* Ti2Rh(110) slab (space group I4/mmm, tetragonal), 6.4 Å thick: r2SCAN surface energy 2.3 J/m²
* MgZn3Te4(11-20) slab (space group P3m1, trigonal), 4.3 Å thick: PET-OMAD-S+D3(BJ) (machine-learned potential) surface energy 0.5 J/m²
* HfTiB4(100) slab (space group I-4m2, tetragonal), 8.0 Å thick: SevenNet-0+D3(BJ) (machine-learned potential) surface energy 3.9 J/m²
* strontium sulphite(010) slab (space group P21/m, monoclinic), 10.5 Å thick: rVV10 (remark: doubtful: it includes the strain energy of another functional's geometry) surface energy 0.8 J/m²